Simulation summary

| Compound | Space group | System | Theory | Theoretical electronic band gap [eV] |
|---|---|---|---|---|
| (110)-oriented Y4AuAl3 surface | #123 | 10.1 Å slab | hybrid DFT (HSE06) | 0.00 |